Calculated properties

r2SCAN predicts that AgCuIn4 (C2/m) has a density of 8.191 g/cm3, an avg. NN distance r$_{NN}$ of 2.879 Å, a unit cell dimension a of 14.13 Å, a lattice constant b of 3.237 Å, a c-axis lattice parameter of 6.225 Å and a β (conventional cell) of 116.0 degrees.